Formula; Case; Method; Remark; Ni displacement from the ideal lattice site [Å]
Ge; Ni_Ge defect, charge-neutral; DFT (r2SCAN); rough, as its electronic state depends on the k-points; 0.09